GGA-PBEsol run on Al5SnSr5 (#187), neutral V_Sr center (16-fold site), supercell size: 44 atoms, reference: pure elements finished: formation energy E_f = 1.77 eV
SevenNet-l3i5 (machine-learned potential) run on Pd12Sn3W (#123), neutral W_Sn center (site 2 of 2), supercell size: 32 atoms, reference: pure elements finished: formation energy E_f = 2.01 eV